First-principles data

With r2SCAN+U, we obtain for Hf2MgMnO6 (10-11) (R3, no. 146) (remark: with the H2O split) an adsorption energy of H2O on a metal or metalloid ion of -2.32 eV. With r2SCAN+U, we obtain for MoO6V3 (01-12) (R3, no. 146) an adsorption energy of H2O on a metal or metalloid ion of -1.35 eV, an adsorption energy of NH3 on a metal or metalloid ion of -1.51 eV and an adsorption energy of H2O on a metal or metalloid ion less that of NH3 of 0.16 eV.